B2GP-PLYP-D3(BJ)//ωB97X-D3(BJ) run on the gas-phase dissociative ionization e⁻ + GaCl2(dmae) → GaCl(dmae) + Cl⁺ + 2 e⁻, dmae: 2-dimethylaminoethoxo (remark: not checked against measurements) finished: reaction threshold energy from thermochemistry at 0 K = 17.45 eV
ωB97M-V//ωB97X-D3(BJ) run on dissociative electron attachment to gas-phase Rh(CO)(PF₃) forming PF₃⁻ and Rh(CO) (remark: not checked against measurements) finished: reaction threshold energy from thermochemistry at 0 K = 1.69 eV